In4PAs3 in Pc by LDA (remark: doubtful: it includes the strain energy of another functional's geometry) -> enthalpy of formation -0.21 eV/atom